Computed values

* strontium metaniobate in C2/m, (10$\bar{1}$) surface, O termination above O and Nb, from the bulk band edges: r²SCAN conduction band minimum below the vacuum level 3.3 eV
* Zr$_{7}$Ca$_{2}$O$_{16}$ in R$\bar{3}$, (0001) surface, 3 O termination above 3 Zr, from the bulk band edges: r²SCAN E$_{vac}$ − E$_{VBM}$ 6.6 eV
* beta-trigermanium tetranitride, S-for-N substitution, Wyckoff position 6h (0.33, 0.3, 0.25), chemical potentials set by the host's decomposition phases: r2SCAN with HSE06 band edges (remark: further charges may be stable) defect formation energy E^f for a mid-gap Fermi level 2.10 eV
* Nb$_{3}$S$_{4}$ in P6$_{3}$/m, vacancy-mediated S self-diffusion, path: the easiest: r2SCAN on a learned potential's paths migration energy barrier 2.20 eV
* Bi2IrO6 in Pc, (010) surface, ending in O over O and O: r²SCAN site-projected magnetic moment of the outermost Ir atoms 0.49 μ_B
* zincblende SiGe, B-for-Si substitution, modeled as an ordered alloy: HSE (remark: B_Si(-1) can rearrange into a lower defect) magnetic moment (q = -1) 0 μ_B
* Ca$_{4}$As$_{2}$S in I$\bar{4}$2d, (101) surface, a half layer of As termination above CaS, from the bulk band edges: HSE E$_{vac}$ − E$_{VBM}$ 4.2 eV
* TaVO5 in P21/c, V on Ta's site, site 4e at 0.06 0.25 0.36, in the growth that favours it most: r2SCAN with HSE06 band edges defect formation energy E^f for a mid-gap Fermi level 0.58 eV